DFT results

B at a substitutional site next to P at a substitutional site (B_Ge–P_Ge) in Ge (at the experimental lattice parameters, charge state 0, C_3v symmetry) was studied in r2SCAN meta-GGA, where its B-P bond distance at the defect in the 64-site cell with one k-point equals 2.076 Å and its net integrated spin magnetization equals 0 Bohr magnetons.